| formula | system | method | remark | out-of-plane electric field in the film (negative if it opposes the polarization) [MV/cm] |
|---|---|---|---|---|
| ferroelectric o-phase (Pca21) Hf₀.₅Zr₀.₅O₂ (001) layer between two grounded W (110) contacts | 8 cation planes thick, ordered alloy, bcc W strained to fit the film, abrupt single-domain model, polarization counted from cubic fluorite, with W in place of all the outermost cations and 1 O added for each outermost cation at its top interface, polarized away from the top interface | RPBE on r²SCAN+rVV10 geometries | not checked against measurements; the film became distorted at an interface | -2.3 |
| FE Hf₀.₅Zr₀.₅O₂(111) (Pca2_1) between (111)-oriented platinum plates with no voltage across them | 6 cation planes thick, ordered alloy, fcc Pt strained to fit the film, abrupt single-domain model, polarization counted from cubic fluorite, with 1 O added for each outermost cation at its top interface, polarized toward the top interface | PBEsol on r²SCAN+rVV10 geometries | not checked against measurements; an electrode reconstructed | 4.4 |
| MFM capacitor at 0 V (ferroelectric: tetragonal P4mm PbZr₀.₅Ti₀.₅O₃ (001), both electrodes: Ni (001)) | 17 cation planes thick, ending in (Zr,Ti)O2, ordered alloy, fcc Ni strained to fit the film, abrupt single-domain model | PBEsol on r²SCAN+rVV10 geometries | not checked against measurements; carriers spilled into the film in r2SCAN+rVV10, so barriers and fields reflect a pinned band edge, not the interface | -4.3 |
| a shorted capacitor of tetragonal (P4mm) PbTiO3 (001) on SrO-ended SrRuO3(001) and under Pt(001) | 17 cation planes thick, ending in TiO2, cubic perovskite SrRuO3 and fcc Pt strained to fit the film, abrupt single-domain model, polarized away from the top interface, reached by spontaneous reversal from the opposite polarity | RPBE on r²SCAN+rVV10 geometries | not checked against measurements; carriers spilled into the film in r2SCAN+rVV10, so barriers and fields reflect a pinned band edge, not the interface | -2.8 |
| ferroelectric o-phase (Pca21) Hf₀.₅Zr₀.₅O₂ (001) layer between two grounded Ti-terminated TiN (111) contacts | 8 cation planes thick, ordered alloy, rock-salt TiN strained to fit the film, abrupt single-domain model, polarization counted from cubic fluorite, with 1/2 O added for each outermost cation at its top interface, polarized toward the top interface | PBEsol on r²SCAN+rVV10 geometries | not checked against measurements | -1.6 |
| a shorted capacitor of polar (Pca21) ZrO2 (001) between Ti-ended TiN(111) electrodes | 8 cation planes thick, rock-salt TiN strained to fit the film, abrupt single-domain model, polarization counted from cubic fluorite, with 1/2 F added for each outermost cation at its top interface, polarized toward the top interface | LDA on r²SCAN+rVV10 geometries | not checked against measurements | -0.1 |
| a shorted capacitor of polar (Pca21) Hf0.5Zr0.5O2 (001) between Si-ended CoSi2(001) electrodes | 8 cation planes thick, ordered alloy, fluorite-type CoSi2 strained to fit the film, abrupt single-domain model, polarization counted from cubic fluorite, with 1/2 O added and 1/2 H added for each outermost cation at its top interface, polarized toward the top interface | LDA on r²SCAN+rVV10 geometries | not checked against measurements; the electrode is strained by up to 5.1%; an electrode reconstructed | -4.2 |
| a shorted capacitor of tetragonal (P4mm) PbTiO3 (001) on SrO-ended SrRuO3(001) and under SrO-ended SrMoO3(001) | 17 cation planes thick, ending in TiO2, cubic perovskite SrRuO3 and cubic perovskite SrMoO3 strained to fit the film, abrupt single-domain model, polarized away from the top interface, reached by spontaneous reversal from the opposite polarity | RPBE on r²SCAN+rVV10 geometries | not checked against measurements; carriers spilled into the film in r2SCAN+rVV10, so barriers and fields reflect a pinned band edge, not the interface | -2.9 |